Computed values

At the an independent-particle absorption spectrum with spin-orbit coupling (r2SCAN, with HSE06's shift) level, hexagonal molybdenum ditelluride (gap: HSE06, wavelength: 589, thickness: 500) shows a calculated height of the onset of absorption above the band gap with spin-orbit coupling of 0.26 eV, a refractive index at 589 nm with spin-orbit coupling of 4.71 and a birefringence at 589 nm with spin-orbit coupling of 0.807.
According to an independent-particle absorption spectrum with spin-orbit coupling (r2SCAN, with HSE06's shift), LiBiSiO4 (space group Pnma) (gap: HSE06, wavelength: 589, thickness: 500) has a calculated height of the onset of absorption above the band gap with spin-orbit coupling of 0.20 eV, a refractive index at 589 nm with spin-orbit coupling of 2.07 and a birefringence at 589 nm with spin-orbit coupling of 0.084.
At the an independent-particle absorption spectrum with spin-orbit coupling (r2SCAN, with HSE06's shift) level, sillenite-type Bi12TiO20 (gap: HSE06, wavelength: 633, thickness: 500) shows a calculated height of the onset of absorption above the band gap with spin-orbit coupling of 0.28 eV, a refractive index at 633 nm with spin-orbit coupling of 2.49 and a birefringence at 633 nm with spin-orbit coupling of 0.000.
According to an independent-particle absorption spectrum with spin-orbit coupling (r2SCAN, with G0W0's shift), In2TeSe (space group R3m) (gap: G0W0, wavelength: 589, thickness: 500) has a calculated height of the onset of absorption above the band gap with spin-orbit coupling of 0.08 eV, a refractive index at 589 nm with spin-orbit coupling of 3.08 and a birefringence at 589 nm with spin-orbit coupling of 0.069.